Calculated properties

beta-Si3N4 (space group P6_3/m), Au at the Si position (AuSi), charge 0, spin 1/2, about C1 symmetry, nucleus: N with 2 Si at 1.73 to 1.74 Å and 1 Au at 2.05 Å, 3.05 Å from the atom with the most spin by r²SCAN on HSE06 geometries (remark: the ground state is unsure; in a test radical the isotropic part was over 25% off the all-electron value) → ¹⁴N isotropic hyperfine coupling constant 15.5 MHz, nitrogen-14 anisotropic hyperfine parameter (A∥ − a)/2 6.42 MHz